* intermetallic Ta5Ru3 (No. 123), (110) slab, 6.7 Å thick film: HSE06 density of states within about 0.2 eV of the Fermi level 0.588 states/eV per atom
* intermetallic MgZr2 (No. 12): r2SCAN+SOC density of states within about 0.2 eV of the Fermi level 0.532 states/eV per atom, mean Fermi velocity 4.269 10⁵ m/s
* intermetallic TiPdAu2 (No. 59), (001) slab, 9.9 Å thick film: r²SCAN density of states within about 0.2 eV of the Fermi level 0.799 states/eV per atom
* intermetallic Ir2In3, (0001)-oriented slab, thickness: approx. 11 Å: optB88-vdW density of states within about 0.2 eV of the Fermi level 0.547 states/eV per atom
* intermetallic Ga7Al3 (No. 12): r2SCAN+D4 density of states within about 0.2 eV of the Fermi level 0.341 states/eV per atom
* YCo2Ge2 (yttrium cobalt germanide) (No. 139), (100) slab, 5.8 Å thick film: HSE06 (remark: doubtful) density of states within about 0.2 eV of the Fermi level 0.476 states/eV per atom
* PdSbF6 (No. 225): r²SCAN density of states within about 0.2 eV of the Fermi level 0.740 states/eV per atom
* intermetallic Mg4La2PtPd (No. 38), (010) slab, 8.5 Å thick film: r2SCAN+D3(BJ)+SOC density of states within about 0.2 eV of the Fermi level 0.715 states/eV per atom
* HfTiV2O8, (100) film, about 10 Å thick (on the ordered crystal's own axes), with Se for the outermost O: PBEsol density of states within about 0.2 eV of the Fermi level 0.413 states/eV per atom, spin polarisation near the Fermi level 87.36 %, largest spin moment on one atom 1.169 μB
* BaPd4Ge4 (barium palladium germanide) (No. 87), (001) slab, 9.5 Å thick film: r²SCAN density of states within about 0.2 eV of the Fermi level 0.576 states/eV per atom
* ScAu8Ag2 (C2/m), (100) surface, 14.3 Å film: PBEsol density of states within about 0.2 eV of the Fermi level 0.297 states/eV per atom
* TaCu5, (101) film, about 10 Å thick ({301} on the underlying tetragonal axes), with Pt for the outermost Cu: PBEsol density of states within about 0.2 eV of the Fermi level 0.495 states/eV per atom